Computed values

Crystal & Space group & System & Functional & Lowest optical phonon at the zone centre (negative if imaginary) [cm⁻¹] \\
\hline
Ga3AlSb4 & P3m1, trigonal & - & GGA-PBEsol & 36.77 \\
PbSnSSe & R3m, rhombohedral & - & PET-OMAD-S (machine-learned potential) & 39.94 \\
CsCl-type TaMo & - & shear strain of +5.4% between the [001] and [110] directions & PET-OMat-S (machine-learned potential) & 215.9 \\
Ga4Al2P3Sb3 & P-4m2, tetragonal & - & SevenNet-0 (machine-learned potential) & 38.84 \\
Na2Li2OSe & R3m & - & MACE-MPA-0 (machine-learned potential) & -74.14 \\
RhIr3O8 & P2/m, monoclinic & - & MACE-MPA-0 (machine-learned potential) & 98.74 \\
PtPdSi & Pm & - & SevenNet-l3i5 (machine-learned potential) & 43.85 \\
BaTi2HfO6 & P4/mmm, tetragonal & - & MACE-MPA-0 (machine-learned potential) & -168.5 \\
LaB6 (lanthanum hexaboride) & Pm-3m, cubic & shear strain of +4.5% between the [110] and [001] directions & r²SCAN & 169.6 \\
rutile SnO2 & P42/mnm & +1% biaxial strain in the (110) plane & rigid-ion Morse (force field) & 169.6 \\
Co5NiSi3 & Amm2, orthorhombic & - & MACE-MPA-0 (machine-learned potential) & 85.25 \\
SnSi5 & P3m1, trigonal & ε_biax = -1.2% in the (0001) plane & r²SCAN & 70.95 \\
Cu2InGaO4 & P-3m1, trigonal & uniaxially strained by +1.2% along [1-100] & GGA-PBEsol & 41.31 \\
Ta5W3C8 & R-3m & - & MACE-MPA-0 (machine-learned potential) & -57.20 \\
In2GaP3 & Imm2, orthorhombic & shear strain of +6.75% between the [010] and [001] directions & DFT-LDA & 67.02 \\
WMo2 & P-3m1, trigonal & - & DFT-LDA & 178.4 \\